Computed values

PrIrIn5 (space group No. 123), (100) slab, outermost layer half a plane of In, subsurface PrIrIn2 by r²SCAN => work function φ 4.1 eV